Simulation summary

At the PBE0-D3(BJ)//ωB97X-D3(BJ) level, the product complex of the gas-phase reaction RuCp2 + Si(NH2)4 → Ru(NHSi(NH2)3)Cp + CpH (singlet; second reactant: a molecular model of an amino group; surface modeled: silicon nitride) (remark: not checked against measurements) shows an enthalpy at 298 K relative to the separated reactants of 148.9 kJ/mol. At the PBE0-D3(BJ)//ωB97X-D3(BJ) (ωB97X-V for some structures) level, the reactant complex of the gas-phase oxidative addition Ru(cymene) + HI → RuH(cymene)I (triplet; cymene: p-cymene) (remark: not checked against measurements) shows an enthalpy at 298 K relative to the separated reactants of -84.6 kJ/mol. At the r2SCAN-D4//ωB97X-D3(BJ) level, the reactant complex of the gas-phase reaction HfCp2Cl2 + Si(NH2)3 → HfCp2Cl + SiCl(NH2)3 (doublet; second reactant: a molecular model of a K centre, which is a threefold Si with an unpaired electron; surface modeled: silicon nitride) (remark: not checked against measurements; strong spin-orbit coupling is left out) shows an enthalpy at 298 K relative to the separated reactants of -20.5 kJ/mol. At the r2SCAN-D4//ωB97X-D3(BJ) level, the pre-reaction complex for the gas-phase abstraction reaction Zn(C$_{2}$H$_{5}$)$_{2}$ + OH → Zn(CH$_{3}$CH)(C$_{2}$H$_{5}$) + H$_{2}$O (spin-1/2 state) (remark: not checked against measurements) shows an enthalpy at 298 K relative to the separated reactants of -189.1 kJ/mol. According to ωB97M-V//ωB97X-D3(BJ), the pre-reaction complex of the gas-phase oxidative addition MoI$_{4}$ + NH$_{3}$ → MoH(NH$_{2}$)I$_{4}$ (total spin 1) (remark: not checked against measurements) has an enthalpy at 298 K relative to the separated reactants of -98.1 kJ/mol. At the PBE0-D3(BJ)//ωB97X-D3(BJ) level, the complex between the products SiCl(CH$_{2}$)(CH$_{3}$)$_{2}$ and Si(OH)(OSiH$_{3}$)$_{3}$ of the gas-phase reaction of SiCl(CH$_{3}$)$_{3}$ with Si(O)(OSiH$_{3}$)$_{3}$ (doublet; second reactant: a molecular model of a non-bridging oxygen, which is an Si-O radical; surface modeled: silica) (remark: not checked against measurements) shows an enthalpy at 298 K relative to the separated reactants of -110.6 kJ/mol. At the r2SCAN-D4//ωB97X-D3(BJ) level, the reactant complex of the gas-phase reaction Hf(CH3O)(MeCp)2(CH3) + B(OH)(OSiH3)2 → Hf(OB(OSiH3)2)(MeCp)2(CH3) + CH3OH (singlet; second reactant: a molecular model of boron's hydroxyl; surface modeled: silica) (remark: not checked against measurements) shows an enthalpy at 298 K relative to the separated reactants of -41.1 kJ/mol. At the r2SCAN-D4//ωB97X-D3(BJ) level, the exit-channel complex of the gas-phase SnCl$_{2}$ + Si$_{2}$H$_{6}$ → SnHCl + SiH$_{3}$SiH$_{2}$Cl ligand exchange (spin multiplicity 1) (remark: not checked against measurements) shows an enthalpy at 298 K relative to the separated reactants of 31.5 kJ/mol.